Computed values

Si_2O≡Si dangling bond near the Si(001)/HfO2 interface, 0.4 Å into the Si from interface 1, the upper (001) face of Si against HfO2, total charge +1, reaction: Si-H + H on an anion → bare Si + H2
functional: hybrid DFT (HSE06)
remark: one path at one site in one model; the end was held apart, and is no minimum; this method missed its lab check
E_FS relative to isolated DB⁰ + H2(g) + h⁺ at the Si VBM: -0.19 eV